DFT results

the reaction CNH2* → CNH* + H* on Si-terminated tetragonal MoSi2(112) by rev-vdW-DF2 → N-H distance in the transition state (breaking bond) 1.47 Å, magnitude of the transition state's imaginary frequency (rigid slab) 1303 cm-1, net Bader charge on the adsorbate in the transition state -1.00 e, zero-point correction to the forward barrier -0.19 eV
O vacancy with added F near the interface of La-doped HfO2/SiO2 on Si(001), 0.2 Å into the amorphous HfO2 from interface 2, the first interface of SiO2 with HfO2 by DFT-r2SCAN (remark: one site in one model; includes a wider rearrangement of the stack; a lower structure may be missing; not checked against measurements) → passivation reaction energy (negative if exothermic) exchanging atoms with F2 molecules (Fermi level at mid-gap of Si) -4.17 eV, passivation reaction energy (negative if exothermic) from HF, releasing 1/2 H2 (Fermi level at mid-gap of Si) -1.35 eV